Calculations on the (10-10) surface of MgZr6Bi2 [P-62m] (6.7 Å film) with r2SCAN meta-GGA yield a surface energy of 1.44 J/m2.
Calculations on the (001) surface of Ti2Rh [I4/mmm] (9.7 Å film) with HSE06 hybrid DFT (remark: doubtful: it includes the strain energy of another functional's geometry) yield a surface energy of 3.08 J/m2.
With DFT (PBEsol), we obtain for the (001) surface of MoNi2 [I4/mmm] (10.7 Å film) a surface energy of 2.48 J/m2.
Calculations on the (110) face of Ga3PAs2 [#20] (15.9 Å film) with HISS+SOC (remark: doubtful: it includes the strain energy of another functional's geometry) yield a surface energy of 1.28 J/m2.